Calculated properties

We ran r²SCAN on CaMg3Pd4 (space group P4/mmm) and found that its interband contribution to ε<sub>2</sub> at 0.5 eV is 142, its interband contribution to ε<sub>2</sub> at 0.75 eV is 52, its interband contribution to ε<sub>2</sub> at 1 eV is 19, its interband contribution to ε<sub>2</sub> at 1.25 eV is 9.8, its interband contribution to ε<sub>2</sub> at 1.5 eV is 6.6 and its interband contribution to ε<sub>2</sub> at 2 eV is 9.3. When ZrPdGa2 (space group Cmcm) is calculated with r²SCAN, the interband contribution to ε<sub>2</sub> at 0.5 eV is 14, the interband contribution to ε<sub>2</sub> at 0.75 eV is 17, the interband contribution to ε<sub>2</sub> at 1 eV is 22, the interband contribution to ε<sub>2</sub> at 1.25 eV is 33, the interband contribution to ε<sub>2</sub> at 1.5 eV is 29 and the interband contribution to ε<sub>2</sub> at 2 eV is 20. When Sc<sub>2</sub>Hf<sub>3</sub>NbN<sub>6</sub> (space group C2/m) is calculated with r²SCAN, the interband contribution to ε<sub>2</sub> at 3 eV is 1.6 and the interband contribution to ε<sub>2</sub> at 5 eV is 5.4. We ran r²SCAN on Sc<sub>2</sub>Cu<sub>3</sub>Zn (space group P6<sub>3</sub>/mmc) and found that its interband contribution to ε<sub>2</sub> at 3 eV is 8.0 and its interband contribution to ε<sub>2</sub> at 5 eV is 6.1. When Zn<sub>2</sub>GaTe<sub>4</sub> (space group I-42m) is calculated with r2SCAN+rVV10, the interband contribution to ε<sub>2</sub> at 3 eV is 3.9 and the interband contribution to ε<sub>2</sub> at 5 eV is 13. We ran r²SCAN on Ca<sub>2</sub>Pt<sub>3</sub>Zn (space group R-3m) and found that its interband contribution to ε<sub>2</sub> at 3 eV is 13 and its interband contribution to ε<sub>2</sub> at 5 eV is 4.6. We ran r²SCAN on V<sub>4</sub>AlC<sub>2</sub>S (space group P-6m2) and found that its interband contribution to ε<sub>2</sub> at 0.5 eV is 50, its interband contribution to ε<sub>2</sub> at 0.75 eV is 53, its interband contribution to ε<sub>2</sub> at 1 eV is 39, its interband contribution to ε<sub>2</sub> at 1.25 eV is 33, its interband contribution to ε<sub>2</sub> at 1.5 eV is 24 and its interband contribution to ε<sub>2</sub> at 2 eV is 16. We ran r²SCAN on Sc<sub>3</sub>CoRu<sub>2</sub>Sn<sub>3</sub> (space group P-62m) and found that its interband contribution to ε<sub>2</sub> at 3 eV is 17 and its interband contribution to ε<sub>2</sub> at 5 eV is 9.2. We ran r²SCAN on Y<sub>3</sub>Ru<sub>2</sub>Ag (space group P4/mmm) and found that its interband contribution to ε<sub>2</sub> at 3 eV is 9.4 and its interband contribution to ε<sub>2</sub> at 5 eV is 8.3. When Pt<sub>8</sub>SiB<sub>2</sub> (space group C2/m) is calculated with r²SCAN, the interband contribution to ε<sub>2</sub> at 0.5 eV is 107, the interband contribution to ε<sub>2</sub> at 0.75 eV is 58, the interband contribution to ε<sub>2</sub> at 1 eV is 37, the interband contribution to ε<sub>2</sub> at 1.25 eV is 29, the interband contribution to ε<sub>2</sub> at 1.5 eV is 22 and the interband contribution to ε<sub>2</sub> at 2 eV is 21. When ScNi2Al (space group Fm-3m) is calculated with r²SCAN, the interband contribution to ε<sub>2</sub> at 0.5 eV is 30, the interband contribution to ε<sub>2</sub> at 0.75 eV is 30, the interband contribution to ε<sub>2</sub> at 1 eV is 49, the interband contribution to ε<sub>2</sub> at 1.25 eV is 18, the interband contribution to ε<sub>2</sub> at 1.5 eV is 9.1 and the interband contribution to ε<sub>2</sub> at 2 eV is 9.9. When Sc<sub>2</sub>Ni<sub>2</sub>Zn<sub>3</sub> (space group C2/m) is calculated with r²SCAN, the interband contribution to ε<sub>2</sub> at 0.5 eV is 64, the interband contribution to ε<sub>2</sub> at 0.75 eV is 56, the interband contribution to ε<sub>2</sub> at 1 eV is 38, the interband contribution to ε<sub>2</sub> at 1.25 eV is 30, the interband contribution to ε<sub>2</sub> at 1.5 eV is 24 and the interband contribution to ε<sub>2</sub> at 2 eV is 15.